| formula | case | functional | remark | result |
|---|---|---|---|---|
| amorphous In-Ga-O with In:Ga = 1:5 | O atom (neighbours Ga at 1.90 Å (which has 4 O), Ga at 1.91 Å (4 O), In at 2.12 Å (5 O); 2.14 Å from the defect) at an O vacancy holding one H (charge +1; as H on metal; the missing O was bonded to 1 In and 2 Ga; nearest metals Ga at 1.7 Å, Ga at 1.8 Å, In at 2.6 Å, Ga at 3.3 Å and In at 3.7 Å) | HSE06 ΔSCF on r2SCAN geometries | not checked against measurements; a learned potential made the glass; without the cell's charged background, about 0.2 eV higher per unit of positive charge | ΔE_B(O 1s) with respect to the pristine-film O average 0.29 eV |
| clean (001) face of HfO2 in the monoclinic phase | O atom (bonded to C, and to 2 Hf of the surface) of intact adsorbed Mo(CO)6, coverage 0.95 × 10¹⁴ cm⁻² | PBEsol ΔSCF on r2SCAN+rVV10 geometries | not checked against measurements; the surface is metastable, as it has a lower form; a bond of the surface opens | core-level O 1s binding-energy shift relative to O bonded to C in gaseous hexacarbonylmolybdenum -2.40 eV |
| amorphous In-Ga-Zn oxide (In:Ga:Zn = 2:1:1) | O atom (neighbours Ga at 1.90 Å (which has 3 O), Zn at 1.91 Å (4 O), In at 2.12 Å (5 O); 2.48 Å from the defect) at an O vacancy holding one H (charge -1; as H on metal; the missing O was bonded to 1 In, 1 Ga and 1 Zn; nearest metals Ga at 1.5 Å, In at 1.8 Å, Zn at 2.1 Å, In at 3.6 Å and In at 3.6 Å) | HSE06 ΔSCF on r2SCAN geometries | not checked against measurements; a learned potential made the glass; it may ionize in a larger cell; metals trap two of the electrons, and in HSE06 such forms are almost never as stable as charge +1; without the cell's charged background, about 0.2 eV higher per unit of positive charge | ΔE_B(O 1s) with respect to the pristine-film O average -0.73 eV |
| pristine Pd(111) | O atom (in C6H5CoO; bonded to C) of the adsorbed product of the step CoCp(CO)2 → Co(C5H5)(CO)* + CO*, coverage 0.95 × 10¹⁴ cm⁻² | PBEsol ΔSCF on r2SCAN+rVV10 geometries | not checked against measurements; may be in another magnetic state; the product may have lower forms | E_B(O 1s) plus adsorbate-free surface work function, minus E_B of O bonded to C in gaseous CoCp(CO)2 -2.51 eV |